Simulation summary

La$_{2}$CoNiO$_{6}$ in R$\bar{3}$, rhombohedral, (11$\bar{2}$0) slab, film thickness 5.4 Å / DFT-HSE06 / magnetization M: 0.30 Bohr magnetons per atom
beta-CsBiS2 in P21/c, (001) surface, 10.8 Å film / DFT-r2SCAN / CBM depth below vacuum: 2.40 eV
Rb$_{2}$Cd$_{2}$OSe$_{2}$ in C2/m, monoclinic, (010) slab, film thickness 4.3 Å / DFT-r2SCAN / γ$_{surf}$: 0.40 J/m^2
CoAlGe in P4/nmm, Pb substituting for Ge, 1 in 8 / DFT-PBEsol / electronic DOS in a window of about ±0.4 eV centered on the Fermi energy: 0.477 states/eV per atom / spin polarization near the Fermi level: 11.96 % / net spin magnetization integrated over the cell: 3.432 μ_B / largest on-site spin moment: 0.470 μ_B
Sc$_{3}$TlB in Pm$\bar{3}$m, cubic, neutral Tl-on-Sc antisite defect (Tl$_\text{Sc}$), 35-atom supercell, referenced to the pure elements / PET-OMAD-S (machine-learned potential) / formation energy E$_{f}$: 0.94 eV
Rh$_{2}$PtIn in I4/mmm, tetragonal / DFT-PBEsol / volume per atom: 15.2 Å³/atom
LuInO$_{3}$ in Pnma, orthorhombic / DFT-HSE06 / enthalpy of formation: -2.58 eV atom⁻¹
La8Ag2Al in C2/m, (010) surface, 7.7 Å film / DFT-HSE06 (remark: doubtful: it includes the strain energy of another functional's geometry) / γ$_{surf}$: 0.82 J/m^2
Co2B in I4/mcm, Au substituting for Co, 1 in 16 / DFT-PBEsol / unit-cell parameter a: 4.961 Å / unit-cell parameter c: 4.244 Å / ⟨d$_{NN}$⟩ (dopant site, 15-fold coordination): 2.534 Å / change in cell volume per atom: 3.873 %
Au3GaSn in P21/m, (010) surface, 8.4 Å film / DFT-r2SCAN / mean nearest-neighbor separation: 2.620 Å / z$_{max}$ − z$_{min}$ of the slab's atomic positions: 7.065 Å / min. internuclear distance: 2.549 Å
CsClF6 in R-3, neutral F interstitial, 24-atom cell / RS-DDH / calculated largest energy gap near the Fermi level: 6.209 eV / calculated HOMO-LUMO gap: 6.209 eV / net spin magnetization integrated over the cell: 1 μ_B / largest on-site spin moment: 0.505 μ_B
Mg$_{5}$Rh$_{6}$Cu in Immm, orthorhombic, (001) slab, film thickness 6.5 Å / DFT-r2SCAN / calculated E$_{g}$: 0.00 eV